crystal, space group, system, theory, remark, result
B2 C1 S1, I-42d, boron vacancy (V(B)), r2SCAN with HSE06 band edges, -, transition level ε(+/0) measured from the VBM 0.12 eV; transition level ε(+/0) measured down from the CBM 2.10 eV; transition level ε(0/−) measured from the VBM 0.66 eV; transition level ε(0/−) measured down from the CBM 1.56 eV
Br1 H1 K2 O1, P2_1/m, "potassium vacancy (V(K)), site 2e at 0.2 0.25 0.38", HSE06 hybrid DFT, further charges may be stable, transition level ε(0/−) measured from the VBM 0.83 eV; transition level ε(0/−) measured down from the CBM 4.34 eV